Calculated properties

Formula	System	Functional	Remark	net atomic charge of Mn from Bader analysis, defect charge state 0 [e]
2H-MoSe$_2$	point defect Mn$_\text{i}$	r2SCAN+rVV10	this charge state isn't settled	1.06